First-principles data

1. tetragonal VGeO4 (#82), under uniaxial strain of -1% in the [001] direction: DFT-PBEsol wavenumber of the lowest-lying optical phonon at the Brillouin zone centre (negative if imaginary) 119.0 cm-1
2. Co4Sb4TeSe3 (R3): DFT-r2SCAN hole effective mass (harmonic mean over directions) 0.381 m_e, highest phonon frequency at q = 0 for the cell used in the calculation 283.1 cm-1
3. rhombohedral SbP3 (#146): SevenNet-0 (machine-learned potential) (remark: doubtful: it relaxed to a cell whose proportions differ from the given one's by over 8%) volume 24 Å^3/atom
4. cubic Pd2AgZn (#225): HISS volume 15 Å^3/atom
5. rhombohedral Na2CuRhCl6 (#146): r²SCAN+D3(BJ) volume 22 Å^3/atom
6. orthorhombic SrPdH4 (#71), +4.5% [001]/[100] shear strain: DFT-r2SCAN strain energy 0.775 meV/atom, shear component of the stress tensor 0.449 GPa
7. Ni2In-type calcium hydride, P63/mmc before relaxation: DFT-PBEsol formation enthalpy -0.6 eV atom⁻¹; vs observed: CaH2 (orthorhombic, Pnma): formation enthalpy -188.7 kJ/mol (298 K)
8. Pt5Sn2 (P4/mmm): MACE-MPA-0 (machine-learned potential) C44 49.43 GPa, Voigt-Reuss-Hill Poisson ratio ν_VRH 0.367, polycrystalline longitudinal elastic wave velocity v_l 3.709 km/s, v_t (polycrystal) 1.698 km/s, Θ_D (elastic) 217.3 K
9. HfRh2Zn (Fm-3m): MS0 electronic DOS in a window of about ±0.2 eV centered on the Fermi energy 0.125 states/eV per atom
10. trigonal PdAuCuSn2 (#156): DFT-PBEsol volume 19 Å^3/atom
11. trigonal Zn3STe2 (#164): DFT-PBEsol K_0 73 GPa
12. monoclinic Nb3SeTe8 (#12): HSE06+D3(BJ) calculated band gap E_g 0.0 eV
13. rhombohedral Ca2Pt3Cu (#166): DFT-HSE06 volume 18 Å^3/atom
14. orthorhombic PdPtS2 (#47): DFT-PBEsol (remark: without LO-TO splitting) maximum zone-center phonon frequency (no LO-TO splitting) 444 cm-1
15. orthorhombic LaGaO3 (Pnma), -0.75% biaxial strain in the (001) plane: DFT-r2SCAN wavenumber of the lowest-lying optical phonon at the Brillouin zone centre (negative if imaginary) 54.53 cm-1, ⟨ε_∞⟩ 4.637, isotropically averaged refractive index n(λ → ∞) 2.153
16. monoclinic ordered NaAlS0.5Se1.5 (#5): DFT-PBEsol Θ_D (elastic) 189.0 K
17. cubic Be3ZnSe4 (#215), at a pressure of 5 GPa: GFN1-xTB (tight binding) (remark: without LO-TO splitting) maximum zone-center phonon frequency (no LO-TO splitting) 592 cm-1
18. tetragonal AgCuIn2S4 (#121): SevenNet-l3i5 (machine-learned potential) K_0 58 GPa
19. cubic Ba2MgSbO6 (#225): vdW-DF2 electronic DOS in a window of about ±0.2 eV centered on the Fermi energy 0.784 states/eV per atom, arithmetic mean of the Voigt and Reuss shear moduli 56.94 GPa, polycrystalline Young's modulus (Hill) 144.6 GPa, C11 163.2 GPa, C12 74.96 GPa, C44 67.52 GPa
20. tetragonal InAl2PAs2 (#119), at a pressure of 1 GPa: DFT-r2SCAN calculated band gap E_g 1.7 eV
21. monoclinic Sn2Nb2O7 (#12): MACE-MPA-0 (machine-learned potential) volume 15 Å^3/atom
22. rhombohedral zirconium ditelluride (#166), under uniaxial strain of +1.2% in the [11-20] direction: HSEsol+SOC calculated band gap E_g 0.0 eV
23. chalcopyrite-type CuPN2, (110) in-plane biaxial strain of -2.4%: PBEsol+U calculated lowest direct bandgap 2.774 eV
24. Cu3Au-type Ni3In, +2.4% strain along [001], no Poisson relaxation: DFT-r2SCAN magnetic moment 0.2 μB/atom
25. tetragonal Rh2CuSn (#123): DFT-PBEsol formation enthalpy -0.3 eV atom⁻¹
26. hexagonal PtNiGa (#194): DFT-HSE06 calculated band gap E_g 0.0 eV
27. BaSiN2 (I-42d): DFT-PBEsol (remark: without LO-TO splitting) maximum zone-center phonon frequency (no LO-TO splitting) 966 cm-1
28. rhombohedral Sc5N4 (#166): optB88-vdW electronic DOS in a window of about ±0.2 eV centered on the Fermi energy 0.302 states/eV per atom
29. tetragonal Ti2PdSi2 (#127): DFT-r2SCAN (remark: doubtful) electrical resistivity at 300 K 60 μΩ·cm
30. Rb2BaPtO4 (I-4m2): HSE03 (remark: doubtful) calculated band gap E_g 0.2 eV
31. InAl3AsSb3 (Cm): SevenNet-0 (machine-learned potential) (remark: without LO-TO splitting) maximum zone-center phonon frequency (no LO-TO splitting) 297 cm-1
32. Hf2SnSe4Te2 (P3m1), on the lattice of Hf2TiSe4Te2: r²SCAN+D3(BJ) mean NN distance 2.711 Å, average of the 6 shortest interatomic distances from the Sn site 2.783 Å